compound	space group	case	method	E_vac − EF [eV]
Ru-Cu-Ga compound RuCu₂Ga₇	No. 128	(110) face	r²SCAN	4.18